- Al₄Pd₂RhLa (R3̄m, No. 166), neutral Al_Rh defect, 32-site supercell: r2SCAN mean outward NN displacement Δr around the defect 0.084 Å, greatest distance moved by any host atom 0.100 Å
- Cu₂Au₄Ba₃ (010) surface (C2/m, No. 12), 4.6 Å thick film: optB88-vdW (remark: doubtful: it includes the strain energy of another functional's geometry) surface energy σ 1.06 J m⁻²
- YMnGe, (001) film, about 14 Å thick (on the ordered crystal's own axes), with Ga for the outermost Y: r2SCAN near-Fermi-level density of states (DOS, window half-width ≈ 0.2 eV) 0.631 states/eV per atom, DOS spin polarization near EF 4.97 %, largest single-site spin moment (m_max) 3.477 μ_B
- ZnHf₂C (Cmcm, No. 63): HSE06 computed electronic band gap 0.00 eV
- Co₂LaSiP (I4mm, No. 107): PBEsol mean atomic volume 15.2 Å³/atom
- Al₄CuAg₅ (Pm, No. 6), Mg_Ag defect (site 4 of 5), 1 in every 20 substituted: PBEsol substitution energy 0.07 eV
- MnBi2GeS6 (R3): HISS (remark: not the ground state) computed width of the largest electronic gap close to EF 0.959 eV, computed HOMO-LUMO gap 0.136 eV, largest single-site spin moment (m_max) 4.296 μ_B
- CaBa₂S₃ (Immm, No. 71): r2SCAN E_form -2.38 eV per atom